{"compound": "CN adsorbed on Ir(111) precovered with 6.8 CN per nm²", "system": "1.03 nm² cell", "method": "rev-vdW-DF2", "remark": "the layer rearranges into a higher form than its reference, and a lower one may exist", "shortest interfacial C–Ir bond, adsorbate C to surface Ir [angstrom]": 1.96, "shortest interfacial N–Ir bond, adsorbate N to surface Ir [angstrom]": 2.36, "C–N bond length in the adsorbate [angstrom]": 1.20}